With PBEsol, we obtain for Pb4Te3S [Pm-3m] (remark: doubtful: the cell and its end members may not have kept one structure) an enthalpy of mixing ΔH_mix from the Fm-3m end members PbS and PbTe of 58.81 meV atom⁻¹.